DFT results

formula, case, theory, remark, result
CH2C(C)CH adsorbed on Al-terminated RuAl(100) precovered with 1.9 tmm per nm², "1.07 nm² cell, tmm: trimethylenemethane", rev-vdW-DF2, -, minimum adsorbate–surface C–Al distance 1.90 angstrom; minimum adsorbate–surface C–Ru distance 2.07 angstrom; C–C bond distance in the adsorbate 1.45 angstrom; largest C-H bond length inside the adsorbate 1.10 angstrom
CH3CCHC(CH2)O adsorbed on Al-terminated θ-CuAl2(001), -, rev-vdW-DF2, -, minimum adsorbate–surface C–Al distance 2.01 angstrom; minimum adsorbate–surface O–Al distance 2.04 angstrom; longest C–C bond in the adsorbed species 1.54 angstrom; r(C–O) within the adsorbate 1.35 angstrom
cyclo[C(CH2)CHCHCHCH] adsorbed on Al/Sc-terminated Al3Sc(111) precovered with 12.1 N per nm², 1.16 nm² cell, rev-vdW-DF2, the surface itself rearranges; the layer rearranges into a lower form than its reference; the layer has a lower arrangement that the search missed; may include a further rebuilding of the surface, minimum adsorbate–surface C–Al distance 2.10 angstrom; minimum adsorbate–surface C–Sc distance 2.50 angstrom; longest C–C bond in the adsorbed species 1.49 angstrom